When Ba7Ca2Mn3Nb2O20 (R-3m) is calculated with r²SCAN+U, the density is 5.43 g/cm³ and the energy above competing phases is 26 meV/atom.